Simulation summary

MgZnW2N4 (space group P-3m1)
functional: r2SCAN
energy separation between the two highest valence bands: 0.95 eV

ramsayite (Ti₂Na₂Si₂O₉)
functional: r2SCAN
energy separation between the two highest valence bands: 0.00 eV